DFT results

At the ωB97M-V//ωB97X-D3(BJ) level, the gas-phase dissociation PGMEA⁻ (in loosely held pieces) → CH3OCH2C(CH3)OC(O)CH3 + H⁻ (parent molecule: 1-methoxy-2-propyl acetate) (remark: not checked against measurements; the ion is at best metastable) shows a dissociation energy at 0 K of 3.21 eV.

At the ωB97M-V//ωB97X-D3(BJ) level, the gas-phase dissociation CuF(vtms)⁻ → Cu(vtms)⁻ (as loosely held pieces) + F (vtms: vinyltrimethylsilane) (remark: not checked against measurements) shows a dissociation energy at 0 K of 5.32 eV.

At the ωB97M-V//ωB97X-D3(BJ) level, the gas-phase dissociation Ge(OH)(acac)⁺ → Ge(acac)⁺ + OH (acac: acetylacetonato) (remark: not checked against measurements) shows a dissociation energy at 0 K of 1.78 eV.

At the ωB97M-V//ωB97X-D3(BJ) level, Cl atom loss from gas-phase MoF3Cl2⁻ to give MoF3Cl⁻ (remark: not checked against measurements) shows a dissociation energy at 0 K of 3.60 eV.

According to ωB97M-V//ωB97X-D3(BJ), the gas-phase dissociation GaEt3⁺ → GaEt2⁺ + C2H5 (remark: not checked against measurements) has a dissociation energy at 0 K of 0.80 eV.

At the ωB97M-V//ωB97X-D3(BJ) level, F loss from SiHF3⁺ to give SiHF2⁺ in the gas phase (remark: not checked against measurements) shows a dissociation energy at 0 K of 2.38 eV.

According to ωB97M-V//ωB97X-D3(BJ), the gas-phase dissociation FNO⁺ (in loosely held pieces) → NF⁺ + O (remark: not checked against measurements) has a dissociation energy at 0 K of 6.12 eV.

At the ωB97M-V//ωB97X-D3(BJ) level, InS⁻(g) → In⁻(g) + S(g) (remark: not checked against measurements; an atom's spin-orbit lowering may be too small) shows a dissociation energy at 0 K of 5.42 eV.

At the ωB97M-V//ωB97X-D3(BJ) level, cleavage of free PCl2(NCO)⁺ into PCl2 and NCO with the charge remaining on PCl2 (remark: not checked against measurements) shows a dissociation energy at 0 K of 2.56 eV.

At the ωB97M-V//ωB97X-D3(BJ) level, the gas-phase dissociation Pd(acac)2⁺ → Pd(acac)⁺ + acac (acac: acetylacetonato) (remark: not checked against measurements) shows a dissociation energy at 0 K of 3.14 eV.

At the ωB97M-V//ωB97X-D3(BJ) level, the gas-phase dissociation SiMe(OEt)2⁻ → SiMe(OEt) + OEt⁻ (remark: not checked against measurements) shows a dissociation energy at 0 K of 2.85 eV.

At the ωB97M-V//ωB97X-D3(BJ) level, the gas-phase reaction AsH2(SH)⁻ → AsH(SH) + H⁻ (remark: not checked against measurements) shows a dissociation energy at 0 K of 2.39 eV.

At the ωB97M-V//ωB97X-D3(BJ) level, the gas-phase dissociation AlCl2(NMe2)⁻ → AlCl(NMe2)⁻ + Cl (remark: not checked against measurements) shows a dissociation energy at 0 K of 3.93 eV.

According to ωB97M-V//ωB97X-D3(BJ), the gas-phase dissociation GeF3Br⁺ → GeF2Br⁺ + F (remark: not checked against measurements) has a dissociation energy at 0 K of 2.63 eV.

At the ωB97M-V//ωB97X-D3(BJ) level, gas-phase bond cleavage in CO(OH)2⁺ yielding neutral H and a rearranged isomer of HOCO2⁺ (parent molecule: carbonic acid) (remark: not checked against measurements; a structure keeps a stray imaginary mode) shows a dissociation energy at 0 K of 4.94 eV.

At the ωB97M-V//ωB97X-D3(BJ) level, the gas-phase dissociation ZnH(NEtMe)⁻ → Zn(NEtMe) + H⁻ (remark: not checked against measurements; the ion is at best metastable) shows a dissociation energy at 0 K of 2.46 eV.

At the ωB97M-V//ωB97X-D3(BJ) level, the gas-phase dissociation Co(allyl)⁺ → Co⁺ + allyl (remark: not checked against measurements; spin-contaminated) shows a dissociation energy at 0 K of 2.62 eV.

At the ωB97M-V//ωB97X-D3(BJ) level, the gas-phase dissociation GaH3(PH3)⁻ (rearranged) → GaH3⁻ + PH3 (remark: not checked against measurements) shows a dissociation energy at 0 K of 0.23 eV.

At the ωB97M-V//ωB97X-D3(BJ) level, O atom loss from gas-phase OsOCl4⁻ to give OsCl4⁻ (remark: not checked against measurements; far from the other functionals) shows a dissociation energy at 0 K of 4.24 eV.

At the ωB97M-V//ωB97X-D3(BJ) level, I loss from GaH2I⁺ to give GaH2⁺ in the gas phase (remark: not checked against measurements) shows a dissociation energy at 0 K of 0.95 eV.

According to ωB97M-V//ωB97X-D3(BJ), the gas-phase dissociation MoCl4(NEt2)⁺ → MoCl4 + NEt2⁺ (rearranged) (remark: not checked against measurements; far from the other functionals; the ion is at best metastable) has a dissociation energy at 0 K of -1.58 eV.

At the ωB97M-V//ωB97X-D3(BJ) level, the gas-phase dissociation GaH2Br⁻ → GaH2 + Br⁻ (remark: not checked against measurements) shows a dissociation energy at 0 K of 1.45 eV.

According to ωB97M-V//ωB97X-D3(BJ), the gas-phase reaction CFBrI⁻ → CBrI + F⁻ (remark: not checked against measurements) has a dissociation energy at 0 K of 3.40 eV.

According to ωB97M-V//ωB97X-D3(BJ), the gas-phase dissociation Sn(iPr)(NMe2)3⁻ → Sn(iPr)(NMe2)2 + NMe2⁻ (remark: not checked against measurements) has a dissociation energy at 0 K of 2.09 eV.

At the ωB97M-V//ωB97X-D3(BJ) level, the gas-phase dissociation MoOCl(OMe)⁺ → MoCl(OMe)⁺ + O (remark: not checked against measurements) shows a dissociation energy at 0 K of 5.76 eV.

According to ωB97M-V//ωB97X-D3(BJ), loss of H⁺ from gas-phase SnHF2⁺ leaving neutral SnF2 (remark: not checked against measurements) has a dissociation energy at 0 K of 5.34 eV.

At the ωB97M-V//ωB97X-D3(BJ) level, the gas-phase dissociation Al(nPr)Cl2⁻ → AlCl2 + nPr⁻ (remark: not checked against measurements) shows a dissociation energy at 0 K of 4.26 eV.

At the ωB97M-V//ωB97X-D3(BJ) level, the gas-phase dissociation AlBr3(PMe3)⁻ → AlBr2(PMe3)⁻ + Br (remark: not checked against measurements) shows a dissociation energy at 0 K of 3.00 eV.

At the ωB97M-V//ωB97X-D3(BJ) level, the gas-phase dissociation BMe(NEt2)⁺ → BMe + NEt2⁺ (rearranged) (remark: not checked against measurements) shows a dissociation energy at 0 K of 3.80 eV.

According to ωB97M-V//ωB97X-D3(BJ), the gas-phase dissociation ZnCl(OAc)⁻ → ZnCl + OAc⁻ (remark: not checked against measurements) has a dissociation energy at 0 K of 2.01 eV.

According to ωB97M-V//ωB97X-D3(BJ), H atom loss from gas-phase SnH(NH2)3⁻ to give Sn(NH2)3⁻ (remark: not checked against measurements; the ion is at best metastable) has a dissociation energy at 0 K of 0.87 eV.

At the ωB97M-V//ωB97X-D3(BJ) level, CdI⁻ → I⁻ + Cd (gas phase) (remark: not checked against measurements) shows a dissociation energy at 0 K of 0.47 eV.